mBEEF gives Y<sub>2</sub>CuGa [Fm-3m] (remark: doubtful: it includes the strain energy of another functional's geometry) an E<sub>f</sub> of -0.5 eV atom⁻¹. r²SCAN+rVV10 gives ruthenium substituting for iron in FeCo<sub>4</sub> [P-3m1] (16.7% Ru doping) a DOS near E<sub>F</sub> (about ±0.4 eV) of 0.750 states/eV per atom, a DOS spin polarization near E<sub>F</sub> of -57.86 % and a maximum local spin moment of 2.794 Bohr magnetons. PBEsol+DMFT predicts that dimolybdenum carbide [P-31m] has a largest lasting magnetic moment of any d shell in the paramagnetic regime of 0.097 Bohr magnetons and a maximum short-time (τ = 0) d-shell moment of 1.747 Bohr magnetons. MACE-MPA-0 (machine-learned potential) gives arsenic substituting for tungsten in 2H-tungsten ditelluride (sublattice concentration 1/8) (remark: doubtful: it includes the strain energy of another functional's geometry) a substitution energy of 1.8 eV. DFT-r2SCAN gives Y<sub>2</sub>Rh<sub>3</sub>Au [R-3m] an a-axis lattice constant of 5.390 angstrom and a c of 13.06 angstrom. DFT-HSE06 predicts that sulfur substituting for tellurium in Sc<sub>4</sub>As<sub>3</sub>Te [Cmmm] (sublattice concentration 1/4) has a substitution energy of -1.4 eV. MS-PBEl predicts that RbSr<sub>2</sub>TaO<sub>5</sub> [Immm] has a calculated E<sub>g</sub> of 3.7 eV. HSE06+D3(BJ) predicts that a free-standing 2D crystal of USeO<sub>5</sub> [P2<sub>1</sub>/m] (2-layer stack) has an electron affinity of 3.9 eV.